Computed values

r²SCAN run on In-Ga-Zn oxide (amorphous, 4:1:1 metal atomic ratio), In atom (with a share of the trapped electrons; neighbours O at 2.23, 2.31, 2.33, 2.33 and 2.41 Å; nearest metal In at 2.94 Å; 1.62 Å from the defect) at an O vacancy (charge 0; the missing O was bonded to 2 In and 1 Ga; nearest metals In at 1.6 Å, In at 1.8 Å, Ga at 2.8 Å, In at 3.2 Å and In at 3.9 Å) (remark: not checked against measurements; a learned potential made the glass; includes a lasting rearrangement of the glass; with the core hole its sign may differ) finished: initial-state In 1s binding-energy shift (relative to its element's mean in the defect-free film) = 0.63 eV, initial-state In 1s binding-energy shift (relative to the same atom without the defect) = 0.27 eV